DFT results

Tl$_{3}$SbO$_{7}$ (Cmcm)
functional: DFT-r2SCAN
minimum antimony–oxygen bond distance d$_{min}$: 1.95 Å
minimum thallium–oxygen bond distance d$_{min}$: 2.20 Å